Ba2La(CO3)3F [P21/m] | DFT (r2SCAN) | C11: 137 GPa | C12: 35.5 GPa | C13: 47.3 GPa | C22: 142 GPa | C23: 51.4 GPa | C33: 97.5 GPa
Cs₄Ag₃NpBr₁₂ [Im-3m] | r2SCAN+U | EFG tensor eigenvalue V_zz for Cs: 3.50 ×10²¹ V/m² | η_Q(Cs): 0.00 | Cs quadrupolar coupling magnitude: 0.291 MHz | highest NQR transition frequency for Cs: 0.062 MHz | EFG tensor eigenvalue V_zz for Ag: -0.74 ×10²¹ V/m² | η_Q(Ag): 0.00